{"compound": "paramontroseite VO2", "space_group": "#62", "method": "HSE12s", "maximum local spin moment [Bohr magnetons]": 0.885}
{"compound": "rhombohedral ordered In0.4Al0.6As0.6Sb0.4", "space_group": "#160", "method": "PET-OMat-S (machine-learned potential)", "remark": "without LO-TO splitting", "highest optical phonon frequency at Γ [cm⁻¹]": 334}
{"compound": "orthorhombic Ti5Ru", "space_group": "#65", "method": "DFT (LDA)", "mean density of states in a window of roughly ±0.2 eV centred on E_F [states/eV per atom]": 1.286}
{"compound": "trigonal Lu3Sb2S", "space_group": "#164", "method": "DFT (r2SCAN)", "formation energy from the elements [eV per atom]": -1.47}
{"compound": "monoclinic Sr2SiF8", "space_group": "#12", "system": "+3% strain applied along the [001] axis", "method": "DFT-PBEsol", "V/N [Å³/atom]": 14.3}
{"compound": "Ti5MoCo4", "space_group": "P4/mmm", "system": "-0.75% biaxial strain in the (110) plane", "method": "DFT (r2SCAN)", "V/N [Å³/atom]": 13.3}
{"compound": "hexagonal CrSi2", "system": "biaxial ε_∥ = -2%, (0001) plane", "method": "DD-r2SCANH", "computed energy gap [eV]": 0.89, "lab value": "unstrained CrSi2 (C40 hexagonal, P6222): band gap = 0.35 eV (indirect)"}
{"compound": "orthorhombic ordered In0.25Ga0.75As0.5Sb0.5", "space_group": "#38", "method": "DFT-PBEsol", "bulk modulus K [GPa]": 55}
{"compound": "tetragonal LiAgGa2Te4", "space_group": "#82", "method": "PET-OMAD-S (machine-learned potential)", "bulk modulus K [GPa]": 36}
{"compound": "Zr2WS6", "space_group": "C2/m", "method": "DFT-PBEsol", "computed energy gap [eV]": 0.00}
{"compound": "tetragonal PtCd3", "space_group": "#123", "method": "DFT (r2SCAN)", "remark": "doubtful", "average Fermi velocity [10⁵ m/s]": 8.802}
{"compound": "cubic Si4GeC3", "space_group": "#215", "system": "biaxial ε_∥ = +0.8%, (001) plane", "method": "PBEsol+D3(BJ)+SOC", "mean density of states in a window of roughly ±0.2 eV centred on E_F [states/eV per atom]": 0.131}